1. a-InGaZnO4 functionalized with OH at 6.9 groups/nm², In atom (in C5H8InO3; bonded to 3 O, and to 3 O of the surface) of the adsorbed product of the step O-In(acac)2* + H2O → O-In(OH)(acac)* + Hacac (earlier: In(acac)3 binds at O-H and loses acac as Hacac), at a coverage of 0.86/nm²: r2SCAN ΔSCF on r2SCAN+rVV10 geometries (remark: not checked against measurements; one small patch, and a learned potential made the glass; the surface is metastable, as it has a lower form; the product may have lower forms) core-level In 3d5/2 binding-energy shift (relative to In bonded to 6 O in gaseous In(acac)3) -0.59 eV, initial-state part of the In 3d5/2 shift (relative to In bonded to 6 O in gaseous In(acac)3) 0.34 eV, final-state (screening) part of the In 3d5/2 shift (relative to In bonded to 6 O in gaseous In(acac)3) -0.93 eV
2. hydroxylated (111) surface of bixbyite-type In2O3 with a bridging OH coverage of 3.4 nm⁻², surface In atom (bonded to 5 O, and to O of the adsorbate; 1.4 Å below the adsorbate-free surface's top heavy atom; one of 2 alike) beside the adsorbed product of the step OH* + MeOH → OMe* + H2O, at a coverage of 0.56/nm²: PBEsol ΔSCF on r2SCAN+rVV10 geometries (remark: the product may have lower forms) E_B(In 3d5/2) − E_B(substrate In 3d5/2) 0.16 eV